DFT results

SiH$_4$ on chlorinated rutile TiO$_2$(110) (2.6 terminal Cl and 2.6 bridging Cl per nm²), coverage 0.87 per nm², intact | r2SCAN+rVV10 (remark: at best metastable, as a reacted form is lower in r2SCAN+rVV10) | d$_{min}$(H_ads-Ti_surf): 2.19 Å | largest Δd(Si-H) on adsorption: 0.019 Å